Computed values

Calculations on subsurface interstitial O under the Co/Si-terminated CoSi2(110) surface (the most weakly bound atom of an adsorbed layer of 9.9 O atoms/nm² (8 per cell), with the others left on the surface, most stable site up to 2.15 Å deep) with BEEF-vdW on rescaled rev-vdW-DF2 geometries (remark: the same calculation in rev-vdW-DF2 missed its lab check on pure metals; metastable, as a structure with a displaced host atom lies lower) yield an energy relative to the adsorbed state O* of 1.04 eV. With rev-vdW-DF2, we obtain for O in a subsurface interstitial site below the Si-terminated (021) surface of C49-TiSi2 (axes a < c < b, the most weakly bound atom of an adsorbed layer of 9.8 O atoms/nm² (8 per cell), with the others left on the surface, most stable site up to 2.37 Å deep) (remark: this method missed its lab check on pure metals; the real surface would probably be partly covered by its own adatoms; the layer reconstructs the surface, and other reconstructions may be lower; a whole plane shifted sideways, so it may depend on the slab's size; metastable, as a structure with another adatom moved lies over 1 eV lower) an energy relative to the adsorbed state O* of 0.64 eV. Calculations on subsurface interstitial O under the Sc-terminated ScSi(010) surface (axes c < a < b, the most weakly bound atom of an adsorbed layer of 10.3 O atoms/nm² (6 per cell), with the others left on the surface, most stable site up to 2.15 Å deep) with r2SCAN+rVV10 on rescaled rev-vdW-DF2 geometries (remark: the same calculation in rev-vdW-DF2 missed its lab check on pure metals; a whole plane shifted sideways, so it may depend on the slab's size; metastable, as a structure with another adatom moved lies lower; reference state: metastable, as a structure with a displaced host atom lies lower) yield an energy relative to the adsorbed state O* of 0.30 eV. Calculations on subsurface interstitial O under the Rh(111) surface (the most weakly bound atom of an adsorbed layer of 14.2 O atoms/nm² (8 per cell), with the others left on the surface, most stable site up to 2.15 Å deep) with rev-vdW-DF2 (remark: this method missed its lab check on pure metals) yield an energy relative to the adsorbed state O* of 1.37 eV. With r2SCAN+rVV10 on rescaled rev-vdW-DF2 geometries, we obtain for interstitial O in the subsurface of Al-terminated NiAl(100) (most stable subsurface site within 2.15 Å of the surface, 1.5 O per nm²) (remark: the same calculation in rev-vdW-DF2 missed its lab check on pure metals) an energy relative to the adsorbed state O* of 2.98 eV.